First-principles data

compound	case	method	remark	result
HfS2 (P-3m1) with Nb on 2.08% of the Hf sites (3.1×10²⁰ cm⁻³)	bulk layered crystal, periodic array of neutral dopants, at the undoped r2SCAN+rVV10 lattice, site symmetry 2/m, no spin-orbit coupling	TASK on r²SCAN+rVV10 geometries	not checked against measurements; another form is close in energy, and other methods may prefer it	theoretical mean energy of the lowest majority-spin impurity band in the gap (above the valence band edge) 1.01 eV; theoretical bottom of the lowest majority-spin impurity band in the gap (above the valence band edge) 0.94 eV; theoretical top of the lowest majority-spin impurity band in the gap (above the valence band edge) 1.05 eV; filling of the lowest majority-spin impurity band in the gap 100 %; share on Nb of the lowest majority-spin impurity band in the gap 63 %; share on Nb's neighbors of the lowest majority-spin impurity band in the gap 18 %
InAlP2 in the P-4m2 structure with 12.5% C occupancy of the In sublattice (1.4×10²¹ cm⁻³)	ordered alloy, periodic neutral dopants, undoped r2SCAN lattice, site symmetry m, no SOC	TASK on r²SCAN geometries	not checked against measurements; another form is close in energy, and other methods may prefer it; the valence band edge is ill-defined	theoretical mean energy of the lowest majority-spin impurity band in the gap (above the valence band edge) 0.61 eV; theoretical bottom of the lowest majority-spin impurity band in the gap (above the valence band edge) 0.45 eV; theoretical top of the lowest majority-spin impurity band in the gap (above the valence band edge) 0.75 eV; filling of the lowest majority-spin impurity band in the gap 100 %; share on C of the lowest majority-spin impurity band in the gap 32 %; share on C's neighbors of the lowest majority-spin impurity band in the gap 34 %
MgZnO2, Pmc2₁ phase, with 12.5% of Mg replaced by Sb (2.6 × 10^21 cm^-3)	ordered alloy, periodic neutral dopants, undoped r2SCAN lattice, site symmetry m, no SOC	LAK on r²SCAN geometries	not checked against measurements; the host is distorted throughout the cell; another form is close in energy, and other methods may prefer it	theoretical mean energy of the lowest majority-spin impurity band in the gap (above the valence band edge) 0.53 eV; theoretical bottom of the lowest majority-spin impurity band in the gap (above the valence band edge) 0.26 eV; theoretical top of the lowest majority-spin impurity band in the gap (above the valence band edge) 0.63 eV; filling of the lowest majority-spin impurity band in the gap 100 %; share on Sb of the lowest majority-spin impurity band in the gap 21 %; share on Sb's neighbors of the lowest majority-spin impurity band in the gap 57 %
α-Ga2O3:Ce (R-3c) with Ce_Ga on 3.12% of Ga sites, 1.3×10²¹ cm⁻³	without spin-orbit coupling, periodic arrangement of neutral dopant atoms, undoped bulk r2SCAN cell dimensions	HSE06 on r²SCAN geometries	not checked against measurements; the valence band edge is ill-defined	theoretical mean energy of the lowest majority-spin impurity band in the gap (above the valence band edge) 0.18 eV; theoretical bottom of the lowest majority-spin impurity band in the gap (above the valence band edge) 0.04 eV; theoretical top of the lowest majority-spin impurity band in the gap (above the valence band edge) 0.28 eV; filling of the lowest majority-spin impurity band in the gap 100 %; share on Ce of the lowest majority-spin impurity band in the gap 7 %; share on Ce's neighbors of the lowest majority-spin impurity band in the gap 46 %